Simulation summary

Q: What does PBE+D3(BJ) give for a 2D form of Pb3SnO4 (Pm, monoclinic) (1 layer)?
A: The energy of formation is -1.09 eV per atom.